Computed values

- rhombohedral InGa5NP4As (space group R3, #146): r²SCAN density 4.748 g cm⁻³, average nearest-neighbor distance 2.213 Å, unit-cell parameter a 6.581 Å, length of lattice vector c 18.92 Å, ⟨dNN⟩ for In 2.240 Å, ⟨dNN⟩ for Ga 2.130 Å
- rhombohedral Be2Cd3Se5 (space group R3m, #160): HSE density 5.193 g cm⁻³, average nearest-neighbor distance 2.422 Å, unit-cell parameter a 4.038 Å, length of lattice vector c 50.96 Å, avg. NN distance at the Cd site (4 neighbors) 2.603 Å
- cubic MgPtCuPb (space group F-43m, #216): r²SCAN density 11.51 g cm⁻³, average nearest-neighbor distance 2.842 Å, unit-cell parameter a 6.563 Å, avg. NN distance at the Pb site (8 neighbors) 2.842 Å
- rhombohedral LaZnAsO (space group R-3m, #166): HSE density 6.273 g cm⁻³, average nearest-neighbor distance 2.433 Å, unit-cell parameter a 4.107 Å, length of lattice vector c 32.09 Å, avg. NN distance at the La site (4 neighbors) 2.432 Å
- hexagonal YAgSn (space group P-6m2, #187): r²SCAN density 7.334 g cm⁻³, average nearest-neighbor distance 2.896 Å, unit-cell parameter a 4.691 Å, length of lattice vector c 7.498 Å, avg. NN distance at the Sn site (3 neighbors) 2.781 Å
- tetragonal Ti5Ir4Al (space group P4/mmm, #123): r²SCAN density 11.38 g cm⁻³, average nearest-neighbor distance 2.686 Å, unit-cell parameter a 3.231 Å, length of lattice vector c 14.47 Å, avg. NN distance at the Ir site (8 neighbors) 2.696 Å
- LuNbSe4 (space group P2/c): HSE density 6.630 g cm⁻³, average nearest-neighbor distance 2.566 Å, unit-cell parameter a 6.498 Å, unit-cell edge length b 6.887 Å, length of lattice vector c 6.739 Å, lattice parameter β (conventional cell) 104.1 deg
- monoclinic Na2LuScSeS3 (space group Pm, #6): r²SCAN density 4.245 g cm⁻³, average nearest-neighbor distance 2.699 Å, unit-cell parameter a 6.694 Å, unit-cell edge length b 3.865 Å, length of lattice vector c 7.039 Å, lattice parameter β (conventional cell) 108.7 deg
- orthorhombic NbTi2MoB4 (space group Amm2, #38): r²SCAN density 6.414 g cm⁻³, average nearest-neighbor distance 2.090 Å, unit-cell parameter a 6.179 Å, unit-cell edge length b 3.215 Å, length of lattice vector c 8.545 Å, avg. NN distance at the Ti site (7 neighbors) 2.383 Å
- cubic AgTl2AlF6 (space group Fm-3m, #225): HSE density 6.874 g cm⁻³, average nearest-neighbor distance 2.133 Å, unit-cell parameter a 8.597 Å, avg. NN distance at the Ag site (6 neighbors) 2.479 Å
- rhombohedral Hg5S2Te3 (space group R3m, #160): r²SCAN density 7.616 g cm⁻³, average nearest-neighbor distance 2.676 Å, unit-cell parameter a 4.470 Å, length of lattice vector c 54.81 Å, avg. NN distance at the Hg site (4 neighbors) 2.743 Å
- trigonal B6As5N (space group P31m, #157): r²SCAN density 5.155 g cm⁻³, average nearest-neighbor distance 1.860 Å, unit-cell parameter a 5.613 Å, length of lattice vector c 5.354 Å, avg. distance from N to its 4 NNs 1.638 Å, avg. distance from As to its 4 NNs 2.078 Å
- hexagonal Hf2ScN (space group P63/mmc, #194): r²SCAN density 9.772 g cm⁻³, average nearest-neighbor distance 2.502 Å, unit-cell parameter a 3.228 Å, length of lattice vector c 15.66 Å, avg. NN distance at the Sc site (12 neighbors) 3.229 Å
- monoclinic Ta4AsP3 (space group Cm, #8): r²SCAN density 11.48 g cm⁻³, average nearest-neighbor distance 2.536 Å, unit-cell parameter a 11.95 Å, unit-cell edge length b 3.341 Å, length of lattice vector c 6.732 Å, lattice parameter β (conventional cell) 106.3 deg
- rock-salt CdS (space group Fm-3m), +1% biaxial strain in the (001) plane: r²SCAN density 5.825 g cm⁻³, average nearest-neighbor distance 2.709 Å, min. S–1NN distance 2.709 Å, first-shell S bond distance (max.) 2.757 Å, ε⊥ (normal to the (001) plane) -0.780 % [expt.: unstrained CdS (greenockite, hexagonal, P63mc): density 4.82 g/cm³]
- tetragonal HfV5W2 (space group I4/mmm, #139): r²SCAN density 11.20 g cm⁻³, average nearest-neighbor distance 2.681 Å, unit-cell parameter a 6.205 Å, length of lattice vector c 6.166 Å, avg. NN distance at the Hf site (8 neighbors) 2.681 Å
- tetragonal ZnTl2Se4 (space group P-42m, #111): r²SCAN density 6.561 g cm⁻³, average nearest-neighbor distance 2.533 Å, unit-cell parameter a 5.926 Å, length of lattice vector c 5.693 Å, avg. NN distance at the Tl site (4 neighbors) 2.681 Å
- Be4CdS5 (space group I-4m2): r²SCAN density 3.143 g cm⁻³, average nearest-neighbor distance 2.164 Å, unit-cell parameter a 3.539 Å, length of lattice vector c 26.04 Å, avg. NN distance at the Be site (4 neighbors) 2.130 Å
- cubic CoNi (space group Pm-3m, #221): r²SCAN density 8.915 g cm⁻³, average nearest-neighbor distance 2.423 Å, unit-cell parameter a 2.798 Å, avg. NN distance at the Ni site (8 neighbors) 2.423 Å
- tetragonal CaRhNiGa2 (space group I-4m2, #119): r²SCAN density 6.547 g cm⁻³, average nearest-neighbor distance 2.561 Å, unit-cell parameter a 4.079 Å, length of lattice vector c 10.40 Å, avg. NN distance at the Rh site (4 neighbors) 2.409 Å
- Fe4AsP3Te4 (space group P1): HSE density 7.515 g cm⁻³, average nearest-neighbor distance 2.328 Å, unit-cell parameter a 5.979 Å, unit-cell edge length b 6.036 Å, length of lattice vector c 6.036 Å, avg. distance from P to its 3 NNs 2.233 Å
- monoclinic ZnCdAt4 (space group P2/m, #10): HSE06+D3 density 7.499 g cm⁻³, average nearest-neighbor distance 2.978 Å, avg. distance from Cd to its 6 NNs 3.063 Å, avg. distance from Zn to its 6 NNs 2.961 Å
- Mg4P2O (space group I4/mmm): HSE density 2.690 g cm⁻³, average nearest-neighbor distance 2.245 Å, unit-cell parameter a 4.017 Å, length of lattice vector c 13.40 Å, avg. NN distance at the P site (9 neighbors) 2.777 Å
- cubic Cd3In (space group Pm-3m, #221): r²SCAN density 8.269 g cm⁻³, average nearest-neighbor distance 3.178 Å, unit-cell parameter a 4.494 Å, avg. NN distance at the Cd site (12 neighbors) 3.178 Å
- orthorhombic SnSiGe2 (space group Pmn21, #31): r²SCAN density 4.858 g cm⁻³, average nearest-neighbor distance 2.462 Å, unit-cell parameter a 4.135 Å, unit-cell edge length b 8.266 Å, length of lattice vector c 5.842 Å, avg. distance from Sn to its 4 NNs 2.601 Å
- tetragonal AuCu2PS4 (space group I-42m, #121): HSE density 5.391 g cm⁻³, average nearest-neighbor distance 2.189 Å, unit-cell parameter a 5.444 Å, length of lattice vector c 10.04 Å, avg. NN distance at the Au site (4 neighbors) 2.520 Å
- trigonal SrSc2ZrO6 (space group P-3m1, #164): GGA-PBEsol density 4.514 g cm⁻³, average nearest-neighbor distance 2.066 Å, unit-cell parameter a 3.583 Å, length of lattice vector c 12.07 Å, avg. NN distance at the Zr site (8 neighbors) 2.226 Å
- Au2Al2Se3S (space group P1): HSE density 7.022 g cm⁻³, average nearest-neighbor distance 2.408 Å, unit-cell parameter a 3.730 Å, unit-cell edge length b 6.372 Å, length of lattice vector c 7.182 Å, avg. distance from S to its 4 NNs 2.424 Å
- orthorhombic Ge2CN4 (space group Aea2, #41): r²SCAN density 3.440 g cm⁻³, average nearest-neighbor distance 1.554 Å, unit-cell parameter a 5.662 Å, unit-cell edge length b 14.28 Å, length of lattice vector c 5.094 Å, avg. NN distance at the Ge site (4 neighbors) 1.824 Å
- rhombohedral Na2LiAc3Sb3H3 (space group R32, #155): GGA-PBEsol density 6.957 g cm⁻³, average nearest-neighbor distance 2.446 Å, unit-cell parameter a 8.180 Å, length of lattice vector c 13.62 Å, ⟨dNN⟩ for Li 2.192 Å, ⟨dNN⟩ for Na 2.266 Å
- cubic Ca3Zn (space group Pm-3m, #221): r²SCAN density 2.376 g cm⁻³, average nearest-neighbor distance 3.580 Å, unit-cell parameter a 5.062 Å, avg. NN distance at the Zn site (12 neighbors) 3.580 Å [expt.: Ca3Zn (Re3B type, Cmcm): density 2.2 g/cm³ (X-ray density, X-ray diffraction)]
- tetragonal FeIrCu2 (space group P4mm, #99): r²SCAN (remark: not the ground state) density 12.47 g cm⁻³, average nearest-neighbor distance 2.540 Å, unit-cell parameter a 2.675 Å, length of lattice vector c 6.979 Å, avg. NN distance at the Ir site (12 neighbors) 2.636 Å